We ran r²SCAN+rVV10//rev-vdW-DF2 on the reaction NH3* + F* → NH2* + HF* on Si-terminated C54-TiSi2(111) (remark: not checked against measurements) and found that its ΔE of reaction with adsorbates at infinite separation is 0.88 eV. When the etch step *GaCl + Cl2(g) → *GaCl-Cl + Cl (on 1 N) (Cl2 splitting its Cl-Cl bond; once the site has reacted with 1 Cl2) on bare GaN(10-10) surface (0.99 nm² cell) is calculated with ωB97M-V//r²SCAN+rVV10 (remark: not checked against measurements; other bonds change too; the product is barely a minimum; the product isn't quite the equation's), the ΔE from the separated reactants to the product is -2.40 eV.